Simulation summary

| formula | space group | system | theory | result |
|---|---|---|---|---|
| trigonal Pb7Ga2 | No. 162 | - | WC | density of states N(E) averaged over approximately EF ± 0.4 eV 0.488 states/eV per atom |
| GaAl2P2Sb | I-4m2 | (100) surface, 10.0 Å film | HSE06 | calculated direct gap Eg,dir 1.475 eV |